Simulation summary

| Formula | Symmetry | System | Functional | Result |
|---|---|---|---|---|
| MoIr2Si6 | P-3m1 | at 5 GPa | PBE | lattice constant a 3.788 Å; lattice constant c 11.07 Å; density 7.834 g/cm³; mean distance to the nearest neighbour 2.455 Å; mean distance from the Ir site to its 8 nearest neighbours 2.451 Å |
| Mo<sub>2</sub>W | #69 | - | MACE-MPA-0 (machine-learned potential) | volume 15.8 Å³/atom |
| SnTiBa<sub>2</sub>O<sub>6</sub> | #123 | -1.5% (110) biaxial strain | rigid-ion Morse (force field) | volume 13.2 Å³/atom |
| Al<sub>2</sub>Mo | #141 | -1% (001) biaxial strain | PBE | density of states within about 0.4 eV of the Fermi level 0.775 states/eV per atom; energy relative to the unstrained cell 1.200 meV/atom; mean in-plane stress, positive in tension -1.379 GPa |
| CdMgTe<sub>2</sub> | #156 | -0.75% (0001) biaxial strain | PBEsol | hole mass (harmonic mean over directions) 0.284 m_e; energy relative to the unstrained cell 0.884 meV/atom; mean in-plane stress, positive in tension -0.507 GPa |
| Zn<sub>3</sub>Mn | #194 | +2% [1-100] uniaxial strain | PBEsol | mean transverse strain -0.575 % |
| Al<sub>3</sub>CuCo<sub>2</sub>W<sub>2</sub> | #47 | +1.5% (100) biaxial strain | r2SCAN+rVV10 | density of states within about 0.2 eV of the Fermi level 0.795 states/eV per atom |
| ZrHfGe<sub>2</sub>O<sub>8</sub> | #119 | - | PBE | electron effective mass 0.49 m_e |